Computed values

Formula	Symmetry	Theory	Work function [eV]
(010)-oriented Fe$_2$Co$_5$Ge surface	#55	DFT (r2SCAN)	4.6